ThSmN2Cl (No. 156) by r2SCAN meta-GGA => atomic volume 20.0 Å3/atom
ZnNa2Te2 (No. 72) by PET-MAD, harmonic (on a structure that the potential relaxed and DFT didn't) => MLIP-predicted lowest ω_opt(Γ) (< 0 if imaginary) 57 cm^-1, MLIP highest zone-center phonon frequency without the non-analytical correction 194 cm^-1, MLIP-predicted frequency of the softest cell-doubling mode (negative for an unstable mode) 24 cm^-1, MLIP minimum phonon frequency ω_min (negative if imaginary, otherwise 0) 0 cm^-1, MLIP maximum phonon frequency 205 cm^-1, MLIP-predicted mean phonon wavenumber 110 cm^-1